| Formula | Case | Theory | Remark | Result |
|---|---|---|---|---|
| pair of neutral Sc and Tl atoms in vacuum | state: lowest found, ratio: interaction energy / unscreened nuclear repulsion energy | scalar-relativistic r²SCAN | not checked against measurements | screening function (0.7 Å apart) 0.0213; screening function (0.8 Å apart) 0.0146; screening function (0.9 Å apart) 0.0103 |
| hydroxylated (-111) face of monoclinic-phase HfO2 with singly coordinated OH at 2.3 nm⁻² and bridging OH at 2.3 nm⁻² | band of the skeletal bend at Mo bonded to five C and O (mixed with the skeletal bend at O bonded to C and Hf; the highest in wavenumber of 3 such; one mode per cell) at the reacting site after the step Mo(CO)6 → Mo(CO)5* + CO, 1.3 nm² per periodic cell | DFT (PBEsol) | such values missed their lab check in r2SCAN+rVV10; the product may have lower forms | harmonic wavenumber 640 cm-1 |
| amorphous Si3N4 with 4.3 NH2 and 4.3 NH per nm² | inhibitor layer of butanethiol (bound by BuSH + NH2* → C4H9S* + NH3), 1.16 nm² cell, 0.9 molecules per nm² | r²SCAN+rVV10 | one patch of a glass that a learned potential made; the slab has a lower form; this layer may not form | fraction of the surface covered by the molecules' van der Waals spheres 0.29; diameter of the widest opening 7.3 Å; mean height of the molecules' top atoms above the surface 3.8 Å |
| gaseous MnO(OH)2 | name: dihydroxooxomanganese | binary-encounter-Bethe (BEB) theory on Hartree-Fock orbitals with an ωB97M-V threshold | not checked against measurements; its ionization threshold is unsure; Hartree-Fock's electronic state may differ from DFT's | total electron-impact ionization cross section at 100 eV 7.40 Å²; total electron-impact ionization cross section at 200 eV 6.66 Å²; total electron-impact ionization cross section at 500 eV 4.36 Å²; total electron-impact ionization cross section at 1000 eV 2.77 Å² |